Formula	Space group	Theory	Volume per atom [A^3/atom]
Ba<sub>2</sub>SnTiO<sub>6</sub>	P4mm, No. 99	SevenNet-l3i5 (machine-learned potential)	14.1